Computed values

Re2Al(001) surface [I4/mmm, #139] / r2SCAN / surface energy σ: 2.89 J m-2
La2RuIr3(01-11) surface [P-3m1, #164] / r²SCAN+rVV10 / surface energy σ: 2.02 J m-2
MgTa2O6 (magnesium tantalate) [P4_2/mnm, #136], (100) facet / r2SCAN / surface energy σ: 1.29 J m-2
Hf4AsN4Te(001) surface [Cmmm, #65] / r2SCAN / surface energy σ: 0.15 J m-2